| Formula | System | Theory | Remark | Result |
|---|---|---|---|---|
| bare TiSi2 (001) substrate (C54 phase) | Cl atom (bonded to Mo, and to Ti of the surface; one of 2 alike) of intact adsorbed MoO2Cl2, areal coverage of 0.64 per square nanometer | PBEsol ΔSCF on r2SCAN+rVV10 geometries | not checked against measurements; the thin slab distorts; the surface is metastable, as it has a lower form; partly dissociated, with a bond stretched by over 18%; at best metastable, as a reacted form is lower | BE(Cl 2p3/2) + Φ(adsorbate-free surface) − BE(Cl 2p3/2, Cl bonded to Mo in MoO2Cl2 gas) -4.04 eV |
| hydroxylated w-ZnO(0001) with a bridging OH coverage of 5.6 nm⁻² | Cl atom (bonded to 2 Zn of the surface; one of 2 alike) of reacted BCl3 (split into BCl (on O) and 2 × Cl (on Zn)), areal coverage of 0.92 per square nanometer | r2SCAN ΔSCF on r2SCAN+rVV10 geometries | not checked against measurements; the slab has an unscreened polarization field; other products may be lower | chemical shift ΔEb of the chlorine 2p3/2 binding energy relative to chlorine bonded to boron in BCl3 vapour -5.41 eV; initial-state term of ΔEB(Cl 2p3/2) relative to Cl attached to B in BCl3 gas -3.38 eV; Cl 2p3/2 BE shift due to final-state effects, referenced to Cl bound to B in BCl3 vapor -2.03 eV |